First-principles data

crystal	space group	case	method	remark	result
Mo$_{2}$WTaGe$_{4}$Si$_{4}$	Imm2, No. 44	-	DFT (LDA)	doubtful: it includes the strain energy of another functional's geometry	enthalpy of formation -0.31 eV/atom
Sn$_{4}$AuPd$_{15}$	P4/mmm, No. 123	point defect Pd$_{Sn}$ (q = 0) (site 2 of 2), 40 atoms/cell	mBEEF	-	near-Fermi-level density of states (DOS, window half-width ≈ 0.4 eV) 0.771 states/eV per atom